[r2SCAN] tetragonal Al5CuCo2Ru2(110) surface (P4/mmm, tetragonal), d_slab = 4.2 Å: calculated bandgap = 0.0 eV
[r²SCAN+D3(BJ)] monoclinic Rb2SbSnH (P2_1/m, monoclinic): calculated bandgap = 0.7 eV
[LDA] NiAs-type nickel polonide, neutral Po self-interstitial (Po_i), nickel-rich, 32 atoms/cell (remark: doubtful: it includes the strain energy of another functional's geometry): E_f = 5.0 eV
[vdW-DF-cx] orthorhombic Sn2HgCdCu4Te8 (Amm2, orthorhombic) (remark: doubtful: it includes the strain energy of another functional's geometry): formation enthalpy = 0.0 eV per atom